Ta3Nb2Au2 in P-1; r2SCAN; volume 17.6 Å³ per atom
Y4AsSe3 in Cmmm; r2SCAN; volume 24.2 Å³ per atom
Rb4Ni3F10 in I4/mmm; r2SCAN+U; volume 14.7 Å³ per atom
Rb2SnI3Br in Immm; r2SCAN+rVV10; volume 45.8 Å³ per atom
BaSr2InO in P4/mmm; r2SCAN+rVV10; volume 29.5 Å³ per atom
NbMn4Sn in F-43m; r2SCAN; volume 14.6 Å³ per atom
Rh2IrPt6 in P-1; r2SCAN; volume 14.9 Å³ per atom
MgRhCu2 in F-43m; r2SCAN; volume 13.2 Å³ per atom
Y2PtAg3 in Pmm2; r2SCAN; volume 21.7 Å³ per atom
Sr2ZnTe3 in Pnma; r2SCAN+rVV10; volume 32.4 Å³ per atom
C39H32CuIOP2 in P1; r2SCAN+rVV10; volume 10.3 Å³ per atom
TaNb2Te4Se2 in P3m1; r2SCAN+rVV10; volume 26.6 Å³ per atom
SrMg3Cu in Pm-3m; r2SCAN; volume 25.8 Å³ per atom
KNb8O14 in Pbam; r2SCAN; volume 12.3 Å³ per atom
RbNpF6 in R-3; r2SCAN; volume 17.2 Å³ per atom
EuSe2O5 in P-1; r2SCAN; volume 15.3 Å³ per atom
Gd2CuZnAs2O2 in P-4m2; r2SCAN; volume 17.1 Å³ per atom
BeGaVO4 in Cmcm; r2SCAN+U; volume 9.4 Å³ per atom
BaSrHfNbO6 in F-43m; r2SCAN; volume 13.9 Å³ per atom
Fr3AuSi4 in Pmmn; r2SCAN; volume 37.1 Å³ per atom
CsRb2BiBr6 in P21/c; r2SCAN+rVV10; volume 39.9 Å³ per atom
ordered AgTa0.5Nb0.5O3 in P4/mmm; r2SCAN; volume 12.4 Å³ per atom
Rb2CmNb2O7 in Cmcm; r2SCAN; volume 15.0 Å³ per atom
Ta3CrAl2C2 in P3m1; r2SCAN; volume 13.8 Å³ per atom
Na2YScO4 in P2/m; r2SCAN; volume 12.7 Å³ per atom
CaFe3Si2 in P63/mmc; r2SCAN; volume 15.7 Å³ per atom
Cu6AuZn12 in R-3; r2SCAN; volume 13.2 Å³ per atom
Tl3MnAl2Te6 in C2/m; r2SCAN+rVV10; volume 28.8 Å³ per atom
Sc6Zn3Ga in P21/m; r2SCAN; volume 19.7 Å³ per atom
ordered Ba0.5Sr0.5MgSi in P4mm; r2SCAN; volume 27.2 Å³ per atom
Sr5Sn2Bi6 in Pbam; r2SCAN+rVV10; volume 36.1 Å³ per atom
YCrW2O8 in P2/c; r2SCAN+U; volume 11.7 Å³ per atom